First-principles data

When an O atom (bonded to 1 In and 3 Zn at 1.93 to 2.33 Å) in am-InGaZnO4 (defect-free, quenched sample 5) is calculated with r2SCAN meta-GGA (remark: such values missed their lab check; a learned potential made the glass), the quadrupole coupling C_Q of ¹⁷O is 2.93 MHz and the field-gradient asymmetry η is 0.36.

When an F atom (bonded to Si of the surface; one of 2 alike) of reacted ClF3 (split into ClFO (with O from the slab, with no bond to the surface) and 2 × F (on Si)) on dehydrated amorphous SiO2 with strained, exposed Si sites and 1.4 free OH/nm² (coverage 0.69 per nm²) is calculated with r2SCAN+rVV10 (remark: one small patch, and a learned potential made the glass; the surface is metastable, as it has a lower form; other products may be lower), the bond length F-Si (to the surface) is 1.58 Å and the height above the adsorbate-free surface's top heavy atom is 0.0 Å.